First-principles data

Compound & Symmetry & System & Method & Remark & Result \\
\hline
Ti13Sn8N7 & R-3m & (0001) surface & r2SCAN & - & surface energy 0.3 J/m² \\
Tm$_7$P$_3$S$_6$ & No. 162 & - & r2SCAN & 4f levels left out & theoretical least direct gap 1.72 eV \\
Mg$_2$SeS & No. 51 & - & r2SCAN & - & net magnetic moment 0.0 μB per atom \\
BiGaF$_8$ & No. 12 & - & r2SCAN+rVV10 & - & formation energy -2.3 eV per atom \\